Computed values

TiCpCl adsorbed on Si-terminated TiSi(210) (axes b < c < a)
functional: r2SCAN+rVV10//rev-vdW-DF2
remark: the same calculation in rev-vdW-DF2 missed its lab check
formation energy (against Ti(s), CH4(g), HCl(g) and H2(g)): 2.27 eV